First-principles data

[DFT-PBEsol] YIr in P63/mmc: density = 10.48 g/cm³, mean distance to the nearest neighbour = 2.748 Å, lattice constant a = 4.430 Å, lattice constant c = 5.243 Å, mean distance from the Y site to its 6 nearest neighbours = 2.874 Å